Computed values

Calculations on Cs2Rb2Na4SeS3 [No. 107] with GGA-PBEsol yield a calculated bandgap of 2.28 eV.

With GGA-PBEsol, we obtain for TiNb2Zn6 [No. 191] a volume of 14.9 Å³ per atom.

Calculations on Ir substituting for In in InVO4 [Cmcm] (1 in 6) with r²SCAN yield a substitution energy of 3.15 eV.

Calculations on a neutral O interstitial in LaAu7Zn5 [C2] (26-atom cell, from the pure elements) with GGA-PBEsol (remark: doubtful: a reported test of magnetic order or of stability may not show what is said of it) yield a formation enthalpy of -1.69 eV.

Calculations on Cs4RhO4 [No. 12] with DFT-LDA yield a maximum local spin moment of 1.494 Bohr magnetons.

With r²SCAN, we obtain for NbCoAl5 [No. 123] an electronic DOS in a window of about ±0.4 eV centered on the Fermi energy of 0.449 states/eV per atom.

With GGA-PBEsol, we obtain for the (110) surface of Sr2AgGa [P4/mmm] (10.8 Å film) a specific surface energy of 0.54 J/m2.

With r2SCAN-L, we obtain for the neutral point defect V_Cu in CoNi2CuAl4 [No. 166] (supercell size: 32 atoms, reference: pure elements) (remark: doubtful: it includes the strain energy of another functional's geometry) a formation enthalpy of 0.05 eV.

Calculations on the point defect Al_Si (6-fold site) in Yb3Cu4Si4 [No. 12] (1 out of 12) with MACE-MPA-0 (machine-learned potential) yield a substitution energy of 0.29 eV.

Calculations on the (11-20) facet of Hf2GaC [No. 194] (8.1 Å thick film) with HSE yield a calculated bandgap of 0.00 eV.

With GGA-PBEsol, we obtain for the (10-10) surface of TaAs [P63/mmc] (17.3 Å film) a specific surface energy of 1.77 J/m2.

Calculations on Ag2GaAl4 [No. 166] with r²SCAN yield a volume of 16.5 Å³ per atom.

With r2SCAN+SOC, we obtain for the (11-20) facet of Ba2AgAuAs2 [No. 187] (9.1 Å thick film) an ionization energy of 3.45 eV.

Calculations on the point defect O_Cl (3-fold site) in alpha-Y2NCl3 (1 out of 12) with MACE-MPA-0 (machine-learned potential) yield a substitution energy of -0.50 eV.

With MACE-MPA-0 (machine-learned potential), we obtain for the neutral point defect V_Te (site 1 of 3) in Cd2SeTe [No. 6] (supercell size: 24 atoms, reference: pure elements) a formation enthalpy of 2.42 eV.

Calculations on the neutral point defect Pd_i in PtPdSn4 [No. 123] (24-atom host supercell) with HISS yield an electronic DOS in a window of about ±0.4 eV centered on the Fermi energy of 0.315 states/eV per atom.

Calculations on the (10-10) facet of Hf6PtTe2 [No. 189] (6.6 Å thick film) with r²SCAN yield a specific surface energy of 1.29 J/m2.

Calculations on the point defect K_Ba in Ba2SrGa [No. 123] (1 out of 16) with HSE yield an electronic DOS in a window of about ±0.4 eV centered on the Fermi energy of 0.788 states/eV per atom.

With r²SCAN, we obtain for the neutral point defect V_Mn in Nb2Mn3Rh [No. 194] (supercell size: 36 atoms, reference: pure elements) a formation enthalpy of 2.11 eV.

With GGA-PBEsol, we obtain for a neutral Sr vacancy (7-fold site) in Sr3AuSn3 [P-1] (28-atom cell, from the pure elements) a formation enthalpy of 2.64 eV.

With r²SCAN, we obtain for the (010) surface of Ca2Fe2Ge2N [C2/m] (3.9 Å film) an electronic DOS in a window of about ±0.2 eV centered on the Fermi energy of 0.580 states/eV per atom.

With GGA-PBEsol, we obtain for ScPd4Au5 [No. 2] a Debye temperature from elastic constants of 247.0 K.

With GGA-PBEsol, we obtain for Nb3B2 [No. 127] an electronic DOS in a window of about ±0.4 eV centered on the Fermi energy of 0.325 states/eV per atom.

With GGA-PBEsol, we obtain for Cd5Pb3S2Se2Te4 [No. 69] a volume of 26.6 Å³ per atom.